r²SCAN run on Gd2Si2O7 (P21/c, no. 14), Fe at an interstitial site (Fe_i) finished: Eb of one added Fe atom = -4.58 eV, ΔV on adding one Fe atom = 15.6 Å3, change in total magnetic moment of the cell on adding one Fe atom = 2 Bohr magnetons
r²SCAN run on NiYbH3 (Pm-3m, no. 221), (100) face (remark: on (100), next to Ni and Yb) finished: adsorption energy ΔE_ads of H2 dissociated into neighboring fragments, calculated with r2SCAN = -2.61 eV
r²SCAN run on Ni5GeSi (P4/mmm, no. 123), (312) face, spin-restricted finished: vacuum work function = 4.70 eV
r2SCAN+rVV10 run on Y2SiSe (R-3m) finished: V/N = 24.6 Å³/atom
HSE run on BiAlB2O6 (R-3, no. 148) finished: computed direct gap Eg^dir = 5.80 eV, computed fundamental gap including spin–orbit effects = 4.46 eV
r²SCAN run on Ni2Ge (P63/mmc, no. 194) finished: degree of elongation of the equilibrium particle shape = 1.02, Wulff shape flatness = 1, area fraction of the dominant facet family in the Wulff shape = 31 %, Wulff-averaged surface energy = 1.53 J/m^2, 5 nm particle formation energy = -0.092 eV atom⁻¹, sphericity Ψ of the equilibrium particle shape = 0.96
r2SCAN+rVV10 run on Sn15CuTe16 (R3m, no. 160) finished: V/N = 31.5 Å³/atom
HSE run on SnGaCuSe4 (I-4, no. 82) finished: computed direct gap Eg^dir = 1.55 eV, computed fundamental gap including spin–orbit effects = 1.46 eV, ρ = 5.29 g/cm3, energy relative to the most stable decomposition products = 5 meV/atom; vs experiment: SnGaCuSe4 (tetragonal): band gap = 1.42 eV, density = 5.49 g/cm³ (directly measured)
RPBE run on CuPt2Ca3 (Pnma, no. 62), (101) face (remark: on (101), next to Ca, Cu and Pt) finished: dissociative adsorption barrier of gas-phase N2 (RPBE) = 2.34 eV, RPBE energy of the N2 dissociation transition state relative to the gas-phase molecule and clean surface = 2.343 eV
RPA, on RPBE's structures run on Cu17Ca2 (R-3m, no. 166), (10-11) face, sites: 1 (remark: relaxed again to a volume 8% larger than its try's) finished: E_ads(H) from the RPA = -0.42 eV
r²SCAN run on Pt5La (P6/mmm, no. 191), (10-10) face finished: vacuum work function = 3.26 eV
r2SCAN+rVV10 run on MgB2C2 (Cmce, no. 64) finished: V/N = 9.5 Å³/atom
r²SCAN run on BiTi2Zr (Cmcm, no. 63) finished: ρ = 8.10 g/cm3, energy relative to the most stable decomposition products = 86 meV/atom, energy of cohesion = 4.57 eV atom⁻¹, density of states at the Fermi level = 1.05 per eV per atom
r2SCAN, with a core hole run on SnZrO4 (P2/c, no. 13), element: O finished: mean O 1s BE (with core hole) = 527.90 eV, ΔEB of O 1s (max − min over sites) = 0.16 eV
HSE run on α-SrCN2 finished: E_f = -0.86 eV atom⁻¹; vs experiment: SrCN2 (phase not stated): formation enthalpy = -72.5 kcal/mol (298 K)
r2SCAN+rVV10 run on Co2TaSe2 (Pnma) (remark: the magnetic order is undecided) finished: maximum magnetic moment on an individual atom = 1.04 Bohr magnetons, spontaneous magnetization = 0.00 T, magnitude of the spin polarisation P at the Fermi energy = 0.00 %, energy change from FM to the most stable non-FM ordering = -13 meV per magnetic atom
HSE run on Pr2Ti2O5S2 (I4/mmm) (remark: 4f levels left out) finished: computed electronic band gap = 2.06 eV
r²SCAN run on anti-bixbyite Zn3N2, Fe at an interstitial site (Fe_i) finished: ΔV on adding one Fe atom = 17.7 Å3, change in total magnetic moment of the cell on adding one Fe atom = 3.01 Bohr magnetons
r²SCAN run on orthorhombic NiGe finished: majority-minus-minority spin polarisation of the current = 0.00 %, min. plasma freq. over all directions = 4.77 eV, intraband plasma frequency maximised over crystal directions = 5.48 eV, resistivity scaling figure of merit ρ0 × λ = 13.5 10⁻¹⁶ Ω m², resistivity–mean free path product along the most favorable axis = 11.9 10⁻¹⁶ Ω m², resistivity times electron mean free path along the axis where the product is largest = 16.6 10⁻¹⁶ Ω m²
r²SCAN run on ringwoodite (Mg2SiO4), (211) face finished: γ_surf = 1.75 J/m^2
r2SCAN+rVV10 run on BeCd3Te4 (I-42m, no. 121) finished: ρ = 5.69 g/cm3, energy relative to the most stable decomposition products = 15 meV/atom, energy of cohesion = 2.71 eV atom⁻¹
DFT (r2SCAN) run on VAlO3 (R-3, no. 148), start: r²SCAN finished: starting DFT (r2SCAN) gap for G0W0 = 0.70 eV
HSE run on BaPbTi2O6 (P4mm) (remark: with spin-orbit coupling) finished: energy relative to the most stable decomposition products = 42 meV/atom
r2SCAN+rVV10 run on SbAs3Te6 (P21/m) finished: V/N = 30.4 Å³/atom